Computed values

PBEsol predicts that the (100) surface of Ba4ClSbTe2 (I4/mmm, no. 139) (d_slab = 13.7 Å) has an ionisation energy of 3.28 eV.

r²SCAN predicts that the (100) surface of BaI4 (P-1, no. 2) (d_slab = 5.7 Å) has an ionisation energy of 6.56 eV.

HSE06 gives the (110) surface of Na2Tl3Br5 (C2/m) (8.4 Å film) an ionisation energy of 6.17 eV.

r2SCAN+D3(BJ) gives the (001) surface of tetragonal YNbO4 (I41/a) (13.6 Å film) an ionisation energy of 7.57 eV.